According to r²SCAN, theta-CuGa2 (r2SCAN-relaxed structure) has a ballistic-limit conductance per cross-sectional area, current crossing the (001) plane of 0.612 ×10¹⁵ S/m², a ballistic-limit conductance per cross-sectional area, current crossing the (100) plane of 0.780 ×10¹⁵ S/m², a ballistic-limit conductance per cross-sectional area, current crossing the (110) plane of 0.812 ×10¹⁵ S/m², a ballistic-limit conductance per cross-sectional area, current crossing the (101) plane of 0.754 ×10¹⁵ S/m² and a ballistic-limit conductance per cross-sectional area, current crossing the (111) plane of 0.804 ×10¹⁵ S/m².
At the rev-vdW-DF2 level, the band of the bend of SiH bonded to two C and Si (the higher in wavenumber of 2 such; one mode per cell) at the reacting site after the step C2H2(g) → C2H2* (at the two atoms of one dimer (bare Si and bare Si)) on otherwise H-covered 3C-SiC(001)-2×1 (slab model with a cell area of 1.5 nm²) (remark: the product may have lower forms; less sure, as it couples to atoms that were held) shows a harmonic frequency of 728 cm⁻¹.
According to rev-vdW-DF2, the MoSi2(10-11) surface reaction (CH3)3CNH2* → (CH3)3CNH* + H* (hexagonal crystal structure, Si-terminated slab) (remark: this method missed its lab check) has an activation energy (E_a) relative to the adsorbed reactant state of 0.78 eV and a transition-state energy relative to the gas-phase reactant of -0.46 eV.
At the ωB97M-V//ωB97X-D3(BJ) level, the gas-phase ion-pair process e⁻ + HfO(OH)2 → HfO(OH)⁺ + OH⁻ + e⁻ (remark: not checked against measurements) shows a thermodynamic energy threshold E_thr at 0 K of 10.74 eV.
At the r²SCAN-D4//ωB97X-D3(BJ) level, the gas-phase dissociative electron attachment e⁻ + Ni(PMe3) → Ni⁻ + PMe3 (remark: not checked against measurements; the double hybrid and the other functionals disagree; a ground state's spin is unsure) shows a thermodynamic energy threshold E_thr at 0 K of 0.60 eV.
According to HSE06 on r²SCAN geometries, an O atom (bonded to 3 Zn; 3.63 Å from the defect) at an O vacancy (charge 0; the missing O was bonded to 1 Ga and 3 Zn; nearest metals Zn at 1.4 Å, Zn at 1.6 Å, Zn at 2.0 Å, Ga at 2.5 Å and Zn at 2.9 Å) in amorphous In-Ga-Zn oxide (In:Ga:Zn = 1:3:6) (remark: such values missed their lab check; a learned potential made the glass) has a ¹⁷O quadrupolar coupling constant C_Q of 4.21 MHz.
According to transition-state theory on optB88-vdW//r²SCAN+rVV10, the reaction Zr(NMe2)4 → C8H23N4Zr* + H* (by C-H scission; Zr(NMe2)4 = tetrakis(dimethylamido)zirconium) at a full inhibitor layer of aniline (bound by aniline → C6H6N* + ½ H2; 2.0 per nm²) on clean W(110) surface (A = 1.48 nm², P = 10 Pa) (remark: not checked against measurements; with estimated vibrations) has a log10 of the backward rate constant (s⁻¹) at 250 °C of 5.0 and a log10 of the reactive sticking probability at 250 °C of -5.5.
According to PBE0-D3(BJ)/SMD//B3LYP-D4 with no outer waters, the aqueous speciation reaction [MoOF3(OH)(H2O)] + HF = [MoOF4(H2O)] + H2O (remark: not checked against measurements, and ωB97M-V/SMD's mean absolute error on binding constants is 8.1 log units) has a logarithm of the equilibrium constant (log_10 K) at 25 °C of 0.5.